{"compound": "amorphous 2:2:1 indium-gallium-zinc oxide", "system": "In atom (bonded to 6 O at 2.05 to 2.31 Å), quenched structure 2, no defects", "method": "HSE06 on r²SCAN geometries", "remark": "such values missed their lab check, which had only other elements; a learned potential made the glass", "quadrupole coupling C_Q of ¹¹⁵In [MHz]": 192}
{"compound": "4H-silicon carbide", "system": "V_C-B_Si pair, most stable configuration of each charge state", "method": "r²SCAN", "remark": "its two charges lie on unlike sites or axes; not checked against measurements", "transition level above valence band (+1/0) [eV]": 1.76, "pressure coefficient of the transition level's height above the valence band (+1/0) [meV/GPa]": 0, "pressure coefficient of the transition level's depth below the conduction band (+1/0) [meV/GPa]": 2}
{"compound": "H2O2 + Si(OH)(SiH3)2(SnH3) → H2O + Si(OH)(SiH3)(SnH3)(OSiH3) (in water)", "system": "purely implicit solvation in pure water, undissociated molecules at 1 M", "method": "r²SCAN-D4/SMD//B3LYP-D4", "remark": "checked against only a few measurements", "Gibbs energy of reaction at 25 °C [kJ/mol]": -501.0}
{"compound": "bond scission of adsorbed CH4 that gives CH3* and H* on iridium (211)", "method": "optB88-vdW//rev-vdW-DF2", "remark": "the same calculation in rev-vdW-DF2 missed its lab check", "activation barrier from the adsorbed reactant [eV]": 0.30, "energy of the transition state relative to the gas-phase reactant [eV]": 0.08}